At the r2SCAN meta-GGA level, Pd at infinite dilution in Fe$_{2}$CoSe$_{4}$ (space group C2/m) (remark: it replaces Co) shows a ΔH$_{soln}$ (at solute saturation) of 0.12 eV, a ΔV on adding the solute of 5.5 Å³ per solute atom and a magnetic moment of the solute atom of 0.1 μB.
According to r2SCAN meta-GGA, CsNaMoO$_{4}$·2H$_{2}$O(010) (space group P2$_{1}$2$_{1}$2$_{1}$) (half a plane of O termination above H, half a plane of O and MoOH, from the bulk band edges) has an EA of 1.9 eV.
According to r2SCAN+U+rVV10, MnIBr$_{4}$ (space group C2/c) has a cell volume per atom of 33 A^3/atom.
According to HSE06 hybrid DFT, the (11-4) surface of Zn4MnTe5 (space group Cm) (ending in Zn4MnTe5 over Zn4MnTe5, from the bulk band edges) has an ionisation energy of 5.8 eV.
According to r2SCAN+rVV10, Mg$_{3}$Se$_{2}$S(13-3) (space group Cc) (Mg$_{3}$Se$_{2}$S termination above Mg$_{3}$Se$_{2}$S, from the bulk band edges) has an EA of 3.1 eV.
At the r2SCAN+U level, VNb$_{6}$Tl$_{2}$Cl$_{18}$(01-12) (space group R-3) (Tl termination above Cl, from the bulk band edges) shows an ionisation energy of 4.6 eV.
According to HSE06 hybrid DFT, Sn on In's site in wolframite-type InVO4 (space group P2/c) (remark: further charges may be stable) has a (1+/0) CTL above the VBM of 2.22 eV and a (1+/0) CTL below the CBM of 0.82 eV.
According to r2SCAN meta-GGA, SnPt$_{4}$Ni$_{3}$(114) (space group I4/mmm) (SnPt4Ni3 termination above SnPt4Ni3) has a direction-averaged surface stress (tensile positive) of 3.0 N/m.
According to r2SCAN+rVV10, AlInBa$_{2}$Se$_{5}$(100) (space group Cmc2$_{1}$) (AlInBa2Se5 termination above AlInBa2Se5, from the bulk band edges) has an EA of 3.4 eV.
According to r2SCAN meta-GGA, AgCu$_{7}$(010) (space group Cmmm) (2 Cu termination above Cu and, on the other side, CuAg termination above 2 Cu) has an avg. surface energy γ$_{s}$ of 1.55 J/m2 and an isotropic part of the mean tensile surface stress of 2.2 N/m.
According to r2SCAN on a learned potential's paths, oxygen diffusion via vacancies in orthorhombic strontium zirconate (space group Pnma) (ion charge: -2, path: the easiest that leads in all three directions) has a migration barrier E$_{m}$ for 3D percolation of 0.61 eV.
According to r2SCAN+rVV10 with HSE06 band edges, a native selenium interstitial (Se$_{\mathrm{i}}$) in ordered CdSe$_{0.2}$S$_{0.8}$ (space group R3m) (defect formation energy minimized over growth conditions) has a formation energy E$_{f}$ of the defect with charge +2 for a Fermi level at the top of the valence band of 1.34 eV, a formation energy E$_{f}$ of the defect with charge +1 for a Fermi level at the top of the valence band of 1.40 eV, a formation energy E$_{f}$ of the defect with charge 0 for a Fermi level at the top of the valence band of 1.74 eV and a formation energy E$_{f}$ of the defect with charge -1 for a Fermi level at the top of the valence band of 4.27 eV.
At the r2SCAN with HSE06 band edges level, titanium at the magnesium position (TiMg) in ordered Mg$_{0.125}$Zn$_{0.875}$Se (space group F-43m) (defect formation energy minimized over growth conditions) (remark: further charges may be stable) shows a formation energy E$_{f}$ of the defect with charge +2 for a Fermi level at the top of the valence band of -1.38 eV, a formation energy E$_{f}$ of the defect with charge +1 for a Fermi level at the top of the valence band of -0.59 eV and a formation energy E$_{f}$ of the defect with charge 0 for a Fermi level at the top of the valence band of 1.03 eV.
At the r2SCAN with HSE06 band edges level, nitrogen at the oxygen position (NO) in magnesium orthotitanate (space group P4$_{1}$22) (crystallographic site 8d, x/a = 0.26, y/b = 0.48, z/c = 0.98) (remark: further charges may be stable) shows a (3+/2+) CTL above the VBM of 1.15 eV, a (3+/2+) CTL below the CBM of 4.09 eV, a (2+/0) CTL above the VBM of 1.73 eV, a (2+/0) CTL below the CBM of 3.50 eV, a (0/1−) CTL above the VBM of 2.06 eV and a (0/1−) CTL below the CBM of 3.17 eV.
At the r2SCAN meta-GGA level, Ti$_{2}$AlO$_{5}$ (space group Cmcm) shows a site-projected magnetic moment of Ti of 0.34 μB.
At the r2SCAN with HSE06 band edges level, an interstitial hydrogen atom (H$_{\mathrm{i}}$) in LuAG (LuAG) shows a (1+/1−) CTL above the VBM of 4.39 eV and a (1+/1−) CTL below the CBM of 2.25 eV.